Calculated properties

| formula | space group | system | functional | remark | result |
|---|---|---|---|---|---|
| ScInS3 | - | lanthanum dopant on a scandium site (La_Sc) in a sheet, 1 in 4 | DFT-PBEsol | doubtful | E_vac − E_CBM 4.5 eV |
| orthorhombic AgHg2GaSe2S2 | Fmm2 | - | DFT (r2SCAN) | - | S-wave velocity of the polycrystalline material 1.544 km s⁻¹; elastic Debye temperature θD 176.4 K |